PBE predicts that Ce2 Si3 (Cmcm) has a formation energy of -0.67 eV per atom.